Computed values

We ran r2SCAN on Ba5In3Ga2Sn in No. 187 and found that its shear modulus is 18.9 GPa, its Young's modulus is 47.1 GPa, its Poisson ratio is 0.25, its density is 5.67 g/cm³, its hydrostatic bulk modulus is 31.1 GPa and its universal anisotropy index is 0.12.

We ran r2SCAN on LaZnGeO in No. 129 and found that its shear modulus is 35.4 GPa, its Young's modulus is 90.4 GPa, its Poisson ratio is 0.28, its density is 6.35 g/cm³, its hydrostatic bulk modulus is 62.7 GPa and its universal anisotropy index is 1.2.

When HfTa2Ga in No. 63 is calculated with r2SCAN, the shear modulus is 55.4 GPa, the Young's modulus is 149 GPa, the Poisson ratio is 0.34, the density is 13.7 g/cm³, the hydrostatic bulk modulus is 159 GPa and the universal anisotropy index is 4.1.

We ran r2SCAN on Sc4Pd2AgAu in R-3m and found that its shear modulus is 32.4 GPa, its Young's modulus is 88.6 GPa, its Poisson ratio is 0.37, its density is 7.73 g/cm³, its hydrostatic bulk modulus is 111 GPa and its universal anisotropy index is 0.12.

We ran r²SCAN+rVV10 on Ba2PdSe in No. 63 and found that its shear modulus is 19.1 GPa, its Young's modulus is 48.6 GPa, its Poisson ratio is 0.27, its density is 5.70 g/cm³, its hydrostatic bulk modulus is 34.4 GPa and its universal anisotropy index is 0.63.

We ran r2SCAN on La2YAg6 in No. 191 and found that its shear modulus is 17.2 GPa, its Young's modulus is 47.3 GPa, its Poisson ratio is 0.37, its density is 7.88 g/cm³, its hydrostatic bulk modulus is 54.3 GPa and its universal anisotropy index is 0.65.

We ran r2SCAN on MgZr2N in No. 160 and found that its shear modulus is 61.5 GPa, its Young's modulus is 154 GPa, its Poisson ratio is 0.25, its density is 5.05 g/cm³, its hydrostatic bulk modulus is 104 GPa and its universal anisotropy index is 0.38.

When CaNiPt2 in No. 166 is calculated with r2SCAN, the shear modulus is 68.2 GPa, the Young's modulus is 177 GPa, the Poisson ratio is 0.30, the density is 11.9 g/cm³, the hydrostatic bulk modulus is 149 GPa and the universal anisotropy index is 0.21.

We ran r²SCAN+rVV10 on AsI3F6 in No. 2 and found that its shear modulus is 6.3 GPa, its Young's modulus is 16.5 GPa, its Poisson ratio is 0.30, its density is 4.27 g/cm³, its hydrostatic bulk modulus is 12.2 GPa and its universal anisotropy index is 3.3.

When BiSbSe3 in Pnma is calculated with r²SCAN+rVV10, the shear modulus is 10.5 GPa, the Young's modulus is 28.2 GPa, the Poisson ratio is 0.34, the density is 6.35 g/cm³, the hydrostatic bulk modulus is 27.4 GPa and the universal anisotropy index is 2.2.

We ran r²SCAN+U on CuNiF4 in No. 14 and found that its shear modulus is 39.3 GPa, its Young's modulus is 106 GPa, its Poisson ratio is 0.35, its density is 4.90 g/cm³, its hydrostatic bulk modulus is 112 GPa and its universal anisotropy index is 2.0.

We ran r2SCAN on CsV3O6(TeO3)2 in No. 173 and found that its shear modulus is 26.4 GPa, its Young's modulus is 66.6 GPa, its Poisson ratio is 0.26, its density is 4.68 g/cm³, its hydrostatic bulk modulus is 44.3 GPa and its universal anisotropy index is 0.18.

When BaSn2F6 in No. 15 is calculated with r2SCAN, the shear modulus is 11.1 GPa, the Young's modulus is 29.1 GPa, the Poisson ratio is 0.31, the density is 4.91 g/cm³, the hydrostatic bulk modulus is 23.6 GPa and the universal anisotropy index is 3.1.

We ran r2SCAN on Fe7Ge3 in No. 12 and found that its shear modulus is 53.2 GPa, its Young's modulus is 142 GPa, its Poisson ratio is 0.33, its density is 8.05 g/cm³, its hydrostatic bulk modulus is 142 GPa and its universal anisotropy index is 2.9.

When PdB2S4O16 in P-1 is calculated with r²SCAN+rVV10, the shear modulus is 17.2 GPa, the Young's modulus is 43.0 GPa, the Poisson ratio is 0.25, the density is 3.03 g/cm³, the hydrostatic bulk modulus is 22.4 GPa and the universal anisotropy index is 8.9.

We ran r2SCAN on SrScTiPt2 in I-4m2 and found that its shear modulus is 31.3 GPa, its Young's modulus is 84.6 GPa, its Poisson ratio is 0.35, its density is 8.57 g/cm³, its hydrostatic bulk modulus is 94.9 GPa and its universal anisotropy index is 0.09.

We ran r2SCAN on YAgAl2 in R-3m and found that its shear modulus is 53.2 GPa, its Young's modulus is 134 GPa, its Poisson ratio is 0.26, its density is 5.34 g/cm³, its hydrostatic bulk modulus is 91.1 GPa and its universal anisotropy index is 0.07.

We ran r2SCAN on ordered Hf0.5Zr0.5Pd2Al in No. 187 and found that its shear modulus is 54.3 GPa, its Young's modulus is 147 GPa, its Poisson ratio is 0.35, its density is 9.18 g/cm³, its hydrostatic bulk modulus is 162 GPa and its universal anisotropy index is 0.16.

In the lab, PbYCuS3 (orthorhombic) shows a density of 5.818 g/cm³ (calculated from lattice parameters, X-ray diffraction). When PbYCuS3 in Pnma is calculated with r2SCAN, the shear modulus is 30.7 GPa, the Young's modulus is 78.6 GPa, the Poisson ratio is 0.28, the density is 5.79 g/cm³, the hydrostatic bulk modulus is 58.8 GPa and the universal anisotropy index is 0.43.

When YRh2Zn3 in P6/mmm is calculated with r2SCAN, the shear modulus is 48.2 GPa, the Young's modulus is 129 GPa, the Poisson ratio is 0.34, the density is 8.23 g/cm³, the hydrostatic bulk modulus is 130 GPa and the universal anisotropy index is 0.32.

We ran r2SCAN on AgAu5Ga in No. 123 and found that its shear modulus is 19.4 GPa, its Young's modulus is 55.3 GPa, its Poisson ratio is 0.43, its density is 15.3 g/cm³, its hydrostatic bulk modulus is 127 GPa and its universal anisotropy index is 1.4.

We ran r2SCAN on Hf2ZnGa in Amm2 and found that its shear modulus is 73.2 GPa, its Young's modulus is 185 GPa, its Poisson ratio is 0.26, its density is 11.2 g/cm³, its hydrostatic bulk modulus is 129 GPa and its universal anisotropy index is 1.1.

When La4FeBi2 in No. 139 is calculated with r²SCAN+rVV10, the shear modulus is 28.9 GPa, the Young's modulus is 73.7 GPa, the Poisson ratio is 0.27, the density is 7.80 g/cm³, the hydrostatic bulk modulus is 54.4 GPa and the universal anisotropy index is 0.26.

When Nb4V2Mo3 in No. 164 is calculated with r2SCAN, the shear modulus is 62.2 GPa, the Young's modulus is 168 GPa, the Poisson ratio is 0.35, the density is 8.67 g/cm³, the hydrostatic bulk modulus is 188 GPa and the universal anisotropy index is 0.83.